Simulation summary

According to optB88-vdW//r²SCAN+rVV10, the reaction [C2H5S2]* + MoCl5 → Cl* + [C2H5S2]MoCl4* at a full inhibitor layer of 1,2-ethanedithiol (bound by ethanedithiol → C2H5S2* + ½ H2; 3.4 per nm²) on pristine (100) surface of TiN (surface cell area 1.78 nm²) (remark: not checked against measurements; the reference layer relaxed to a lower form) has a TS energy relative to separated reactants of -0.98 eV and an energy of the adsorbed products relative to the separated reactants of -1.67 eV.
At the transition-state theory on HSE06-D3(BJ)//r²SCAN+rVV10 level, the reaction RuCp2 → Ru(C5H5)* + C5H5* (opening one of the surface's Si-Si bonds; RuCp2 = bis(cyclopentadienyl)ruthenium) on (110)-oriented silicon terminated with one hydrogen per topmost surface atom (A = 1.25 nm², P = 10 Pa) (remark: r2SCAN+rVV10 missed its lab check on sticking probabilities; from a constrained structure, not a true saddle; the product isn't quite the equation's; with estimated vibrations) shows a log10 of the net turnover frequency in s⁻¹ at 150 °C, neglecting competing reactions of -33.0, a log10 of the net turnover frequency in s⁻¹ at 250 °C, neglecting competing reactions of -26.5, a log10 of the net turnover frequency in s⁻¹ at 350 °C, neglecting competing reactions of -22.1 and a log10 of the net turnover frequency in s⁻¹ at 450 °C, neglecting competing reactions of -18.8.
According to r²SCAN+rVV10, H2 adsorbed on a full inhibitor layer of ethanol (bound by EtOH → C2H5O* + ½ H2; 5.4 per nm²) on bare cobalt(0001) (surface cell area 1.47 nm²) (remark: this method missed its lab check on layers' densities and losses; a bond of the adsorbed molecule is much longer than in the gas) has a molecular E_ads, negative for exothermic adsorption of -0.06 eV.
According to transition-state theory on r²SCAN+rVV10, the reaction [C6H6N]* + MoCl5 → Cl* + [C6H6N]MoCl4* at a full inhibitor layer of aniline (bound by aniline → C6H6N* + ½ H2; 3.9 per nm²) on bare copper(100) (A = 1.01 nm², P = 10 Pa) (remark: not checked against measurements; from a constrained structure, not a true saddle; the adsorbed precursor is ionized, so this holds only at about one per cell; the top may be a constrained point on the way into the layer; with estimated vibrations) has an Arrhenius Ea of the reaction from the adsorbed state at 400 °C of 1.22 eV, a log10 of the attempt frequency for reaction from the adsorbed state in s⁻¹ at 400 °C of 12.9 and a base-10 logarithm of the unimolecular rate constant from the adsorbed state in s⁻¹ at 400 °C of 3.7.
At the transition-state theory on optB88-vdW//r²SCAN+rVV10 level, the reaction Mo(CO)6 → Mo(CO)5* + CO on Si0.5Ge0.5(100) carrying OH on the Si and H on the Ge of each dimer, alternately on either side of the row (A = 1.22 nm², P = 10 Pa) (remark: r2SCAN+rVV10 missed its lab check on sticking probabilities; one random arrangement of the alloy) shows a log10 of the net turnover frequency in s⁻¹ at 150 °C, neglecting competing reactions of -7.6, a log10 of the net turnover frequency in s⁻¹ at 250 °C, neglecting competing reactions of -6.2, a log10 of the net turnover frequency in s⁻¹ at 350 °C, neglecting competing reactions of -5.3 and a log10 of the net turnover frequency in s⁻¹ at 450 °C, neglecting competing reactions of -4.5.
At the r²SCAN+rVV10 level, the reaction O-H* + HfCp(OMe)3 → O-Hf(OMe)3* + CpH (HfCp(OMe)3 = (cyclopentadienyl)trimethoxohafnium) at a full inhibitor layer of (dimethylamino)trimethylsilane (bound by SiMe3(NMe2) + H* → SiC3H9* + C2H7N; 2.5 per nm²), less one molecule per cell, on a-HfO2 (6.7 OH/nm²) (surface cell area 1.19 nm²) (remark: not checked against measurements; one patch of a glass that a learned potential made) shows a TS energy relative to separated reactants of -0.67 eV, an activation barrier from the adsorbed state of 0.95 eV, an ETS(inhibited) − ETS(uninhibited), each at its best site of 0.99 eV, an energy of the adsorbed products relative to the separated reactants of -2.33 eV and an E(separated products) − E(separated reactants) of -1.81 eV.
At the rev-vdW-DF2//r²SCAN+rVV10 level, MoCl5 adsorbed on a full inhibitor layer of octylphosphonic acid (bound by OctPO3H2 → PC8H18O3* + ½ H2; 5.4 per nm²) on bare tungsten(110) (surface cell area 1.48 nm²) (remark: not checked against measurements; the adsorbed precursor is ionized, so this holds only at about one per cell) shows a molecular E_ads, negative for exothermic adsorption of -1.46 eV.
According to transition-state theory on optB88-vdW//r²SCAN+rVV10, the reaction Hf(MeCp)2Me2 → C14H19Hf* + H* (by C-H scission; Hf(MeCp)2Me2 = dimethylbis(methylcyclopentadienyl)hafnium) on bare ruthenium(0001) (A = 1.57 nm², P = 10 Pa) (remark: r2SCAN+rVV10 missed its lab check on sticking probabilities; a higher saddle may lie on the way; a lower path may exist; assumes that the H is carried off; the adsorbed molecule has a nearly broken bond; with estimated vibrations) has a log10 of the net turnover frequency in s⁻¹ at 150 °C, neglecting competing reactions of 4.1, a log10 of the net turnover frequency in s⁻¹ at 250 °C, neglecting competing reactions of 4.1, a log10 of the net turnover frequency in s⁻¹ at 350 °C, neglecting competing reactions of 4.0 and a log10 of the net turnover frequency in s⁻¹ at 450 °C, neglecting competing reactions of 4.0.
According to r²SCAN+rVV10, the reaction HfCp(NMe2)3 → Hf(C5H5)(NMe2)2* + NMe2* (HfCp(NMe2)3 = (cyclopentadienyl)tris(dimethylamido)hafnium) on wurtzite CoO(0001) with 5.7 bridging OH per nm² (a model of cobalt's native oxide) (1.40 nm² cell) (remark: this method missed its lab check on barriers; a lower path may exist; includes a rearrangement of the surface) has an activation barrier from the adsorbed state of 0.57 eV.
According to r²SCAN+rVV10, the reaction Si-H* + Hf(MeCp)2Me(OMe) → Si-Hf(MeCp)2(OMe)* + CH4 (Hf(MeCp)2Me(OMe) = methoxo(methyl)bis(methylcyclopentadienyl)hafnium) on alpha-cristobalite SiO2(101) with 4.9 surface Si-H sites/nm² (surface cell area 1.63 nm²) has an interatomic distance across the newly formed Hf–Si bond in the relaxed product of 2.75 Å.
According to r²SCAN+rVV10, the reaction Hf(NMe2)4 → C8H23HfN4* + H* (by C-H scission, on the surface's metal atoms; Hf(NMe2)4 = tetrakis(dimethylamido)hafnium) at a full inhibitor layer of butanethiol (bound by BuSH → C4H9S* + ½ H2; 5.0 per nm²), less one molecule per cell, on Mo(110), with half a layer of O in threefold hollows (2×1) (1.82 nm² cell) (remark: not checked against measurements; a product has no bond to the surface, and might desorb; the inhibitors move aside, over an unknown barrier; the reference layer relaxed to a lower form) has an energy of the adsorbed products relative to the separated reactants of 0.45 eV.
According to transition-state theory on rev-vdW-DF2//r²SCAN+rVV10, tricarbonyl(trimethylenemethane)ruthenium adsorbed on a full inhibitor layer of ethanol (bound by EtOH + OH* → C2H5O* + H2O; 3.4 per nm²), less one molecule per cell, on amorphous MoO3 with 4.1 OH per nm² (a model of molybdenum's native oxide) (1.46 nm² cell, gas at 10 Pa) (remark: not checked against measurements; one patch of a glass that a learned potential made; with estimated vibrations) has a log10(equilibrium coverage) of the molecularly adsorbed species at 250 °C, as a fraction of sites and with reactions neglected of -9.0.
According to r²SCAN+rVV10, the reaction O-H* + MoO2Cl2 → O-MoO2Cl* + HCl at a full inhibitor layer of butanethiol (bound by BuSH + OH* → C4H9S* + H2O; 3.0 per nm²) on hydroxylated m-ZrO2(-111) with 4.5 bridging OH/nm² (surface cell area 1.33 nm²) (remark: not checked against measurements; from a constrained structure, not a true saddle; the products lie above the transition state) has a TS energy relative to separated reactants of -0.97 eV and an ETS(inhibited) − ETS(uninhibited), each at its best site of 1.20 eV.
At the transition-state theory on r²SCAN+rVV10 level, MoCl5 adsorbed on a full inhibitor layer of 1,2-ethanedithiol (bound by ethanedithiol + OH* → C2H5S2* + H2O; 2.7 per nm²) on a-Al2O3 (7.2 OH/nm²) (surface cell area 1.11 nm²) (remark: not checked against measurements; one patch of a glass that a learned potential made; the reference layer relaxed to a lower form; the slab has a lower form; with estimated vibrations) shows an Arrhenius desorption activation energy of the intact molecule at 400 °C of 1.23 eV, a log10 A (s⁻¹), molecular desorption, 400 °C of 18.2, a log10 of the rate coefficient for molecular desorption in s⁻¹ at 250 °C of 6.3, a log10 of the rate coefficient for molecular desorption in s⁻¹ at 400 °C of 9.0 and a log10 of the rate coefficient for molecular desorption in s⁻¹ at 550 °C of 10.6.
At the r²SCAN+rVV10 level, the reaction Ru(CO)3(dmbd·H)* + H2 → RuH(CO)3* + dmbd·H2 on amorphous WO3 with 4.1 OH per nm² (a model of tungsten's native oxide), carrying the product of O-H* + Ru(dmbd)(CO)3 → O-Ru(CO)3(dmbd·H)* (1.46 nm² cell) (remark: one patch of a glass that a learned potential made) shows a dTS(H–C) of the bond formed in the reaction of 1.55 Å, a dTS(Ru–H) of the bond formed in the reaction of 1.69 Å, a H-H separation in the transition state, bond broken in the reaction of 1.05 Å, a dTS(Ru–C) of the bond cleaved in the reaction of 2.34 Å, a lower bound for the imaginary normal-mode frequency of the first-order saddle point of 962 cm⁻¹ and a zero-point energy difference between the transition state and the separated reactants of 0.09 eV.
According to transition-state theory on optB88-vdW//r²SCAN+rVV10, the reaction [C4H10O3P]* + Ru(tmm)(CO)3 → [C4H10O3P]Ru(tmm)(CO)2* + CO (Ru(tmm)(CO)3 = tricarbonyl(trimethylenemethane)ruthenium) at a full inhibitor layer of butylphosphonic acid (bound by BuPO3H2 → PC4H10O3* + ½ H2; 4.8 per nm²) on bare Pt(111) (1.67 nm² cell, gas at 10 Pa) (remark: not checked against measurements; an unconfirmed saddle; with estimated vibrations) has an Arrhenius Ea of the reaction from the adsorbed state at 250 °C of 1.51 eV, a base-10 logarithm of the unimolecular rate constant from the adsorbed state in s⁻¹ at 250 °C of -2.8, a decadic logarithm of the reverse reaction rate constant, k in s⁻¹, at 250 °C of 11.1 and a log10 γ (γ = reaction probability per collision) at 250 °C of -17.0.